Calculated properties

r²SCAN+rVV10 shifted to the HSE06 gap run on orthorhombic Au1 Rb1 Te1 (space group Pmma) finished: refractive index at 589 nm for light polarized along a = 4.38, refractive index for 589 nm light polarised parallel to the b-axis = 2.11, n_c(589 nm) = 3.13
r²SCAN+rVV10 run on Ag(NH3)I (space group P21/m) finished: V/N = 15.4 Å³/atom
r2SCAN run on tetragonal Cu1 Rh2 Sc1 (space group P4/mmm) finished: reflectance trough wavelength = 660 nm, minimum reflectance of the dip = 51 %
HSE06 run on orthorhombic Cs2 Hf1 Li2 Te4 (space group C222) finished: theoretical smallest valence-to-conduction band separation at the same k-point = 2.73 eV, bandgap calculated with spin–orbit coupling (SOC) = 2.45 eV, theoretical smallest direct gap including spin–orbit coupling (SOC) = 2.69 eV
r2SCAN run on AgScSe2 (space group P-421m) finished: slope of E_g versus pressure = -18.3 meV/GPa, theoretical band gap volume deformation potential = 1.20 eV, theoretical slope of the minimum direct gap vs. ln(V/V_0) = 1.34 eV, hydrostatic bulk modulus = 65.5 GPa
r2SCAN run on orthorhombic Bi2 Mn1 Pd8 (space group Immm) finished: density of states at the Fermi level = 0.33 per eV per atom
HSE06 run on Eu2Si2O7 (space group P21/c) finished: theoretical energy band gap = 2.77 eV
r²SCAN with spin–orbit coupling run on Sr4Zr4O11 (space group P1) finished: hole-band spin splitting = 6 meV, spin-splitting energy ΔE (CB) = 28 meV, k-linear conduction-band spin-splitting coefficient = 0.20 eV Å